DFT results

| Crystal | Space group | Case | Theory | Cell volume per atom [Å^3/atom] |
|---|---|---|---|---|
| orthorhombic ordered Sr0.5Ca0.5Co2Ga2 | No. 22 | superlattice with a 1 + 1 repeat | DFT-HSE06 | 17.5 |
| tetragonal TaNb2Si2 | No. 127 | - | DFT-r2SCAN | 15.8 |
| Ga4P2SbAs | Cm | 1 + 1 superlattice | PET-OMAD-S (machine-learned potential) | 22.7 |
| tetragonal Pd2NiPtSi2 | No. 115 | superlattice with a 1 + 1 repeat | DFT-HSE06 | 13.6 |
| B2 Mo0.5W0.5 | No. 221 | superlattice with a 1 + 1 repeat | PET-OMAD-S (machine-learned potential) | 15.5 |
| FeB-type ZrGe | - | - | PET-MAD-S 1.6 (machine-learned potential) | 18.9 |
| monoclinic LaBrClI | No. 6 | superlattice with a 1 + 1 repeat | DFT-HSE06 | 32.4 |
| Ni3HgAlGa | Pmmm | 2 + 2 superlattice | SevenNet-0 (machine-learned potential) | 13.4 |